DFT results

DFT (r2SCAN) gives the Ti₂Be₃Ge(202̄1) surface (P6₃/mmc) an E_surf of 2.15 J m⁻².
DFT (r2SCAN) gives the Rb₈Ta₆O₁₉(101) surface (I4/m) an E_surf of 0.29 J m⁻².
DFT (r2SCAN) gives the Ag₂InGaTe₂Se₂(110) surface (C2) an E_surf of 0.32 J m⁻².
DFT (r2SCAN) predicts that the BaCu₃AuTe₂(001) surface (P2₁/m) has an E_surf of 0.49 J m⁻².